Relaxed structures from a DFT study of Nb on Si's site at the perfect screw dislocation in Si (Fd-3m)

They can include metastable forms and reference structures, such as a clean host or a free molecule. Learned potentials proposed many of the starting structures, and made any amorphous part.

The defect in the dipole's cell (NbSi575, net moment 1 μB), relaxed in r2SCAN:
576
Lattice="20.3435 -18.8596 1.9249 19.8426 18.8596 -1.9245 0 0 15.3992" pbc="T T T"
Si 28.892 9.815 -0.948
Si 13.28 8.975 -0.685
Si 26.659 9.072 -0.722
Si 13.279 6.617 -0.626
Si 24.41 13.007 -0.566
Si 17.765 5.877 -0.46
Si 24.44 5.93 -0.529
Si 19.973 9.039 -0.486
Si 15.501 9.777 -0.544
Si 22.195 9.843 -0.528
Si 15.494 12.136 -0.503
Si 22.187 12.202 -0.474
Si 19.984 6.682 -0.449
Si 17.715 12.935 -0.43
Si 17.794 3.522 -0.326
Si 17.694 15.29 -0.295
Si 19.907 16.104 -0.28
Si 15.736 0.365 -0.038
Si 39.046 0.378 0.031
Si 19.849 18.456 -0.03
Si 5.597 0.439 0.084
Si 26.676 -2.708 0.329
Si 28.792 0.503 0.283
Si 13.505 -2.811 0.352
Si 5.489 2.784 0.358
Si 34.525 3.465 0.404
Si 32.308 2.638 0.53
Si 11.32 -3.702 0.641
Si 7.72 3.508 0.604
Si 11.307 -6.02 0.719
Si 7.713 5.883 0.695
Si 29.133 -6.696 0.8
Si 30.02 6.667 0.858
Si 30.024 9.027 0.928
Si 9.055 -6.686 1.048
Si 9.927 6.654 1.042
Si 9.929 9.018 0.957
Si 31.312 -5.858 1.212
Si 27.774 5.988 1.183
Si 12.159 9.776 1.197
Si 25.547 9.849 1.249
Si 12.206 2.679 1.344
Si 27.77 3.663 1.262
Si 14.41 5.848 1.344
Si 25.544 12.213 1.309
Si 6.761 -2.666 1.382
Si 16.633 6.647 1.439
Si 23.327 6.707 1.408
Si 16.624 9.004 1.396
Si 23.319 9.065 1.379
Si 18.845 9.807 1.439
Si 14.373 12.923 1.41
Si 4.542 -3.489 1.509
Si 31.043 -3.497 1.546
Si 25.573 2.8 1.52
Si 14.427 3.489 1.487
Si 21.107 5.904 1.483
Si 18.835 12.163 1.487
Si 21.053 12.967 1.475
Si 33.391 -2.836 1.637
Si 10.286 -0.55 1.6
Si 18.919 2.736 1.632
Si 21.131 3.547 1.609
Si 21.023 15.321 1.617
Si 25.498 0.445 1.813
Si 33.435 -0.483 1.865
Si 16.783 -0.43 1.946
Si 23.338 -0.383 1.893
Si 35.669 0.345 1.945
Si 2.197 0.415 1.915
Si 12.405 0.354 1.877
Si 18.99 0.385 1.893
Si 6.676 -0.341 2.03
Si 19.153 -16.129 2.192
Si 21.365 -15.315 2.206
Si 27.875 -3.566 2.179
Si 21.276 -3.543 2.187
Si 16.832 -2.784 2.173
Si 23.489 -2.729 2.203
Si 21.343 -12.961 2.332
Si 19.086 -6.703 2.327
Si 21.304 -5.898 2.329
Si 14.62 -3.589 2.283
Si 35.65 2.696 2.281
Si 4.365 3.575 2.284
Si 16.881 -12.223 2.377
Si 23.561 -12.162 2.402
Si 16.875 -9.865 2.423
Si 23.553 -9.808 2.426
Si 19.096 -9.06 2.375
Si 14.632 -5.944 2.415
Si 14.658 -13.03 2.472
Si 25.755 -6.668 2.476
Si 10.154 -2.773 2.509
Si 12.415 -9.091 2.626
Si 25.771 -9.013 2.557
Si 12.417 -6.742 2.63
Si 27.976 -5.894 2.638
Si 31.167 3.471 2.576
Si 8.815 2.867 2.65
Si 31.155 5.839 2.707
Si 28.861 0.482 2.82
Si 8.711 0.561 2.929
Si 28.895 9.827 2.907
Si 7.934 -5.867 3.04
Si 11.061 5.851 3.035
Si 32.495 -6.729 3.112
Si 28.93 2.815 3.094
Si 7.946 -3.498 3.158
Si 11.063 3.484 3.176
Si 13.285 6.639 3.228
Si 26.67 6.709 3.163
Si 13.277 9.001 3.167
Si 26.665 9.069 3.151
Si 24.445 5.93 3.329
Si 15.503 9.784 3.305
Si 22.192 9.838 3.319
Si 15.494 12.141 3.343
Si 24.406 12.998 3.273
Si 24.464 3.574 3.449
Si 17.758 5.87 3.387
Si 19.978 6.677 3.397
Si 19.97 9.034 3.361
Si 22.184 12.195 3.373
Si 17.714 12.942 3.421
Si 34.704 -3.578 3.466
Si 3.39 -2.72 3.491
Si 15.566 2.7 3.469
Si 17.783 3.513 3.519
Si 36.922 -2.784 3.566
Si 22.253 2.765 3.553
Si 17.688 15.299 3.56
Si 19.901 16.107 3.578
Nb 29.638 -2.718 3.708
Si 26.785 -0.332 3.664
Si 3.241 -0.379 3.829
Si 20.108 -0.403 3.844
Si 36.873 -0.43 3.807
Si 15.606 0.357 3.821
Si 22.301 0.413 3.812
Si 39.081 0.386 3.85
Si 19.832 18.458 3.844
Si 13.381 -0.459 3.924
Si 5.406 0.436 3.901
Si 32.536 0.402 3.917
Si 22.497 -16.094 4.104
Si 18.027 -15.351 4.149
Si 17.953 -3.57 4.112
Si 20.165 -2.755 4.082
Si 17.973 -5.924 4.245
Si 24.702 -3.518 4.154
Si 13.49 -2.803 4.201
Si 26.938 -2.662 4.222
Si 5.475 2.795 4.209
Si 18.007 -12.992 4.28
Si 24.693 -12.93 4.329
Si 20.228 -12.184 4.266
Si 20.222 -9.825 4.301
Si 22.445 -9.021 4.337
Si 15.755 -6.727 4.326
Si 22.437 -6.66 4.278
Si 34.541 3.51 4.268
Si 13.542 -12.244 4.443
Si 15.758 -9.084 4.363
Si 24.67 -5.873 4.367
Si 30.436 -0.409 4.386
Si 32.326 2.716 4.424
Si 26.916 -12.145 4.497
Si 13.539 -9.89 4.504
Si 26.919 -9.788 4.502
Si 11.257 -3.526 4.456
Si 7.66 3.686 4.489
Si 11.265 -5.901 4.554
Si 7.674 6.006 4.56
Si 29.148 -9.017 4.74
Si 29.162 -6.647 4.651
Si 30.026 6.648 4.698
Si 9.933 9.038 4.804
Si 30.022 9.012 4.77
Si 9.05 -6.669 4.906
Si 9.924 6.677 4.883
Si 31.414 -5.968 5.027
Si 27.815 5.869 5.036
Si 31.573 -3.636 5.111
Si 27.834 3.488 5.134
Si 12.163 9.782 5.07
Si 25.532 9.87 5.094
Si 6.769 -2.697 5.202
Si 12.215 2.649 5.221
Si 14.409 5.835 5.192
Si 16.625 9.002 5.244
Si 23.313 9.066 5.23
Si 25.529 12.224 5.162
Si 4.547 -3.504 5.346
Si 14.434 3.472 5.34
Si 21.1 5.906 5.33
Si 16.632 6.643 5.289
Si 23.318 6.708 5.256
Si 18.848 9.806 5.287
Si 18.84 12.164 5.334
Si 14.385 12.919 5.27
Si 21.06 12.971 5.323
Si 33.706 -2.78 5.447
Si 8.69 0.532 5.45
Si 25.599 2.774 5.366
Si 18.91 2.738 5.476
Si 21.123 3.55 5.454
Si 21.035 15.328 5.466
Si 25.718 0.427 5.637
Si 6.572 -0.373 5.734
Si 16.781 -0.433 5.747
Si 23.487 -0.379 5.731
Si 18.971 0.385 5.715
Si 33.687 -0.422 5.752
Si 2.196 0.414 5.814
Si 35.851 0.379 5.8
Si 12.3 0.324 5.87
Si 19.169 -16.123 6.034
Si 21.325 -3.531 6.019
Si 16.826 -2.784 6.011
Si 23.562 -2.725 6.04
Si 21.38 -15.314 6.051
Si 14.615 -3.594 6.126
Si 35.691 2.719 6.125
Si 4.36 3.573 6.139
Si 21.358 -12.957 6.179
Si 16.894 -12.202 6.23
Si 19.106 -9.046 6.226
Si 19.098 -6.69 6.178
Si 21.319 -5.885 6.18
Si 14.674 -12.998 6.334
Si 23.578 -12.153 6.251
Si 16.885 -9.847 6.274
Si 23.573 -9.796 6.276
Si 25.802 -6.652 6.336
Si 14.631 -5.949 6.255
Si 28.098 -3.506 6.322
Si 12.409 -9.09 6.447
Si 25.802 -9.015 6.406
Si 12.408 -6.733 6.431
Si 8.823 2.755 6.356
Si 28.032 -5.87 6.516
Si 10.159 -2.883 6.502
Si 31.14 3.49 6.463
Si 31.143 5.857 6.57
Si 28.892 9.813 6.749
Si 10.266 -0.578 6.777
Si 30.409 -0.51 6.82
Si 7.915 -5.863 6.898
Si 30.339 -2.845 6.931
Si 11.043 5.85 6.876
Si 32.504 -6.722 7.008
Si 7.911 -3.498 7.037
Si 11.031 3.481 6.997
Si 26.66 6.717 6.96
Si 13.284 8.968 7.014
Si 26.659 9.068 6.97
Si 28.93 2.763 7.099
Si 13.28 6.613 7.073
Si 24.408 13.007 7.134
Si 17.763 5.879 7.239
Si 24.445 5.919 7.164
Si 19.983 6.684 7.249
Si 19.971 9.041 7.214
Si 15.504 9.773 7.157
Si 22.193 9.845 7.171
Si 15.501 12.131 7.198
Si 22.184 12.203 7.228
Si 3.41 -2.722 7.335
Si 15.581 2.709 7.327
Si 24.462 3.562 7.285
Si 17.72 12.934 7.272
Si 34.754 -3.588 7.368
Si 22.248 2.761 7.388
Si 17.792 3.524 7.372
Si 17.712 15.288 7.426
Si 19.918 16.104 7.434
Si 36.95 -2.778 7.453
Si 22.299 0.406 7.607
Si 13.569 -0.452 7.74
Si 3.371 -0.378 7.687
Si 20.089 -0.404 7.664
Si 26.694 -0.364 7.69
Si 36.886 -0.428 7.713
Si 15.734 0.366 7.66
Si 32.451 0.359 7.653
Si 39.072 0.39 7.728
Si 19.855 18.456 7.675
Si 5.596 0.439 7.782
Si 17.957 -3.563 7.948
Si 20.176 -2.755 7.91
Si 22.492 -16.092 7.965
Si 18.055 -15.329 7.995
Si 24.68 -3.503 8.036
Si 13.499 -2.811 8.048
Si 18.023 -12.976 8.128
Si 20.24 -12.174 8.111
Si 20.23 -9.819 8.148
Si 22.446 -6.66 8.127
Si 17.968 -5.919 8.092
Si 26.91 -2.692 8.15
Si 28.787 0.565 8.072
Si 5.488 2.784 8.056
Si 34.545 3.489 8.109
Si 24.693 -12.93 8.189
Si 15.756 -9.078 8.214
Si 22.451 -9.017 8.185
Si 15.748 -6.722 8.176
Si 24.67 -5.86 8.213
Si 32.328 2.679 8.249
Si 13.533 -12.223 8.298
Si 11.316 -3.703 8.338
Si 7.72 3.507 8.303
Si 26.908 -12.13 8.396
Si 13.528 -9.86 8.352
Si 26.913 -9.78 8.383
Si 11.305 -6.021 8.416
Si 7.713 5.881 8.395
Si 29.153 -6.672 8.522
Si 29.148 -9.035 8.604
Si 30.019 6.675 8.558
Si 30.023 9.032 8.627
Si 9.054 -6.687 8.746
Si 9.927 6.651 8.742
Si 9.927 9.015 8.66
Si 31.366 -5.906 8.891
Si 27.766 6.011 8.88
Si 12.161 9.761 8.896
Si 25.548 9.846 8.944
Si 31.365 -3.536 9.014
Si 12.205 2.679 9.042
Si 27.758 3.694 8.958
Si 14.408 5.85 9.047
Si 25.544 12.211 9.007
Si 6.756 -2.667 9.084
Si 16.632 6.648 9.141
Si 23.328 6.704 9.101
Si 16.622 9.006 9.101
Si 23.319 9.062 9.075
Si 18.844 9.807 9.142
Si 14.377 12.911 9.113
Si 4.536 -3.489 9.212
Si 25.574 2.794 9.221
Si 14.425 3.49 9.188
Si 21.107 5.901 9.178
Si 18.83 12.163 9.195
Si 21.049 12.967 9.179
Si 33.592 -2.8 9.273
Si 10.285 -0.55 9.299
Si 18.918 2.736 9.327
Si 21.131 3.544 9.301
Si 21.018 15.32 9.334
Si 25.504 0.434 9.517
Si 33.508 -0.455 9.576
Si 16.782 -0.43 9.64
Si 23.34 -0.382 9.593
Si 2.2 0.414 9.617
Si 12.405 0.354 9.575
Si 18.99 0.385 9.583
Si 35.723 0.364 9.648
Si 6.673 -0.342 9.731
Si 19.166 -16.118 9.891
Si 21.376 -15.304 9.906
Si 21.288 -3.54 9.871
Si 16.83 -2.783 9.858
Si 23.504 -2.726 9.896
Si 21.353 -12.949 10.031
Si 19.091 -6.698 10.023
Si 21.31 -5.893 10.024
Si 14.618 -3.588 9.974
Si 35.666 2.709 9.984
Si 4.364 3.572 9.984
Si 16.892 -12.212 10.077
Si 23.571 -12.148 10.102
Si 16.881 -9.856 10.121
Si 23.569 -9.79 10.127
Si 19.102 -9.054 10.072
Si 14.631 -5.942 10.112
Si 14.67 -13.012 10.174
Si 25.793 -6.627 10.188
Si 28.054 -3.492 10.223
Si 10.153 -2.774 10.208
Si 12.415 -9.088 10.325
Si 25.788 -8.983 10.261
Si 12.416 -6.74 10.328
Si 8.815 2.865 10.35
Si 31.159 3.493 10.284
Si 28.029 -5.86 10.376
Si 31.155 5.855 10.41
Si 8.71 0.559 10.629
Si 28.793 0.579 10.56
Si 28.894 9.83 10.607
Si 7.934 -5.868 10.739
Si 11.06 5.847 10.736
Si 32.506 -6.748 10.822
Si 28.908 2.884 10.808
Si 7.946 -3.499 10.857
Si 30.243 -2.775 10.949
Si 11.063 3.481 10.876
Si 13.282 6.641 10.933
Si 26.663 6.719 10.865
Si 13.27 9.007 10.879
Si 26.663 9.075 10.852
Si 24.441 5.933 11.026
Si 15.498 9.786 11.012
Si 22.193 9.835 11.017
Si 24.408 12.995 10.973
Si 24.456 3.579 11.141
Si 17.759 5.869 11.086
Si 19.98 6.674 11.095
Si 19.971 9.031 11.061
Si 15.481 12.143 11.059
Si 22.185 12.193 11.073
Si 17.702 12.942 11.129
Si 34.7 -3.595 11.198
Si 3.387 -2.722 11.2
Si 15.566 2.7 11.168
Si 22.246 2.769 11.249
Si 17.784 3.512 11.217
Si 36.914 -2.788 11.285
Si 17.652 15.297 11.289
Si 19.876 16.103 11.293
Si 26.752 -0.334 11.401
Si 3.239 -0.381 11.533
Si 20.097 -0.401 11.537
Si 36.883 -0.434 11.52
Si 15.607 0.357 11.518
Si 22.286 0.419 11.504
Si 13.382 -0.458 11.622
Si 5.405 0.433 11.604
Si 32.497 0.355 11.6
Si 39.087 0.382 11.557
Si 19.826 18.454 11.554
Si 22.498 -16.096 11.805
Si 17.938 -3.571 11.797
Si 20.142 -2.755 11.755
Si 18.039 -15.343 11.85
Si 17.97 -5.925 11.94
Si 24.627 -3.492 11.888
Si 13.493 -2.803 11.898
Si 30.376 -0.556 11.863
Si 5.473 2.791 11.909
Si 18.012 -12.987 11.981
Si 24.689 -12.935 12.029
Si 20.231 -12.181 11.966
Si 20.222 -9.824 12
Si 22.443 -9.02 12.036
Si 15.753 -6.726 12.024
Si 22.434 -6.662 11.975
Si 26.844 -2.666 11.988
Si 34.523 3.487 11.967
Si 13.543 -12.238 12.144
Si 15.758 -9.082 12.062
Si 24.654 -5.853 12.063
Si 32.301 2.681 12.114
Si 26.912 -12.154 12.197
Si 13.54 -9.885 12.204
Si 26.91 -9.8 12.203
Si 11.26 -3.526 12.154
Si 7.659 3.681 12.189
Si 11.266 -5.9 12.254
Si 7.671 5.999 12.259
Si 29.143 -6.689 12.369
Si 30.021 6.655 12.401
Si 29.138 -9.047 12.451
Si 9.928 9.02 12.508
Si 30.021 9.018 12.472
Si 9.051 -6.667 12.606
Si 9.923 6.663 12.586
Si 31.39 -6.021 12.728
Si 27.804 5.891 12.746
Si 31.378 -3.705 12.844
Si 27.812 3.519 12.846
Si 12.146 9.794 12.78
Si 25.533 9.87 12.797
Si 6.773 -2.698 12.903
Si 12.216 2.648 12.921
Si 14.409 5.836 12.893
Si 16.625 9.001 12.946
Si 23.314 9.066 12.929
Si 25.531 12.224 12.863
Si 4.552 -3.507 13.048
Si 14.435 3.472 13.041
Si 21.099 5.906 13.03
Si 16.633 6.642 12.99
Si 23.317 6.709 12.956
Si 18.848 9.804 12.987
Si 18.838 12.162 13.035
Si 14.353 12.924 12.981
Si 21.059 12.969 13.022
Si 33.567 -2.821 13.128
Si 25.577 2.796 13.069
Si 8.691 0.531 13.15
Si 18.909 2.737 13.176
Si 21.121 3.551 13.153
Si 21.035 15.326 13.164
Si 25.669 0.454 13.336
Si 33.653 -0.461 13.434
Si 6.573 -0.374 13.435
Si 16.779 -0.434 13.446
Si 23.445 -0.369 13.434
Si 18.968 0.385 13.414
Si 2.191 0.408 13.518
Si 35.82 0.355 13.497
Si 12.303 0.323 13.57
Si 19.168 -16.127 13.737
Si 21.241 -3.538 13.71
Si 16.826 -2.785 13.709
Si 23.435 -2.718 13.722
Si 21.379 -15.318 13.752
Si 14.616 -3.594 13.825
Si 35.675 2.697 13.823
Si 4.357 3.567 13.839
Si 21.354 -12.963 13.879
Si 16.884 -12.214 13.929
Si 19.095 -9.056 13.924
Si 19.083 -6.7 13.876
Si 21.299 -5.893 13.873
Si 14.663 -13.016 14.033
Si 23.572 -12.161 13.951
Si 16.875 -9.858 13.973
Si 23.562 -9.806 13.975
Si 25.776 -6.664 14.024
Si 14.632 -5.948 13.954
Si 27.996 -3.507 14.02
Si 12.409 -9.088 14.148
Si 25.788 -9.026 14.103
Si 12.409 -6.731 14.131
Si 8.824 2.754 14.057
Si 27.995 -5.874 14.212
Si 10.165 -2.883 14.202
Si 31.125 3.476 14.154
Si 31.136 5.847 14.265
Si 30.363 -0.624 14.379
Si 10.269 -0.578 14.477
Si 7.917 -5.863 14.599
Si 11.044 5.847 14.578
Si 32.47 -6.706 14.737
Si 7.917 -3.498 14.737
Si 30.219 -2.926 14.713
Si 11.032 3.479 14.698
Si 26.658 6.722 14.673
Si 28.918 2.739 14.785
Si 3.411 -2.723 15.033
Si 15.583 2.707 15.027
Si 24.453 3.576 14.992
Si 34.607 -3.585 15.1
Si 22.241 2.768 15.094
Si 36.848 -2.79 15.165
Si 32.381 0.306 15.304
Si 22.282 0.415 15.316
Si 13.572 -0.452 15.442
Si 3.372 -0.379 15.388
Si 20.078 -0.403 15.369
Si 26.649 -0.355 15.369
Si 36.851 -0.439 15.418
Si 20.152 -2.754 15.624
Si 22.488 -16.098 15.667
Si 18.041 -15.344 15.694
Si 17.941 -3.565 15.658
Si 24.512 -3.539 15.683
Si 18.011 -12.991 15.828
Si 20.229 -12.188 15.811
Si 20.215 -9.834 15.847
Si 22.415 -6.682 15.822
Si 17.964 -5.922 15.794
Si 24.687 -12.938 15.888
Si 15.752 -9.083 15.914
Si 22.433 -9.035 15.883
Si 15.745 -6.726 15.877
Si 24.631 -5.888 15.9
Si 13.526 -12.233 15.997
Si 26.903 -12.141 16.094
Si 13.524 -9.867 16.052
Si 26.902 -9.794 16.078
Si 29.136 -9.052 16.3
